First-principles data

r2SCAN molecular dynamics run on monoclinic HfO₂ (-111) slab, initially bare and then modified by exchanging O for 2 Br (3.1 per nm²), recoil ejection of HfBr2 from the surface, outward-normal kick to the whole HfBr₂ group incl. shared ligands, 4 Hf-O and 3 Br-Hf bonds to the surface, Hf 2.50 Å below the highest atom, 1.31 nm² cell, 0 K, one trajectory, 30.62 eV recoil, departing fragment = kicked atoms plus ligands that stayed on them, minus any that broke away finished: rise of the departing fragment (at 13.89 fs) = 0.57 Å, rise of the departing fragment (at 25.18 fs) = 1.01 Å, rise of the departing fragment (at 39.43 fs) = 1.52 Å, rise of the departing fragment (at 54.51 fs) = 2.02 Å, rise of the departing fragment (at 70.46 fs) = 2.50 Å, rise of the departing fragment (at 90.18 fs) = 3.03 Å